Simulation summary

- Hf(CH3OH)(MeCp)2(NH) adsorbed on Hf/N-terminated HfN(100): rev-vdW-DF2 (remark: a pose with a barely broken bond is lower; some starts fell apart, so it may be short-lived) longest Hf-C bond length within the adsorbate 2.68 Å, longest C-C bond length within the adsorbate 1.56 Å, Hf-O bond length within the adsorbate 2.70 Å, C-O bond length within the adsorbate 1.45 Å, Hf-N bond length within the adsorbate 2.09 Å